DFT results

- COH adsorbed on Rh(111) precovered with 6.0 O per nm², 1.01 nm² cell: rev-vdW-DF2 shortest bond from adsorbate C to surface Rh 1.97 Å, C-O bond length within the adsorbate 1.32 Å, O-H bond length within the adsorbate 0.98 Å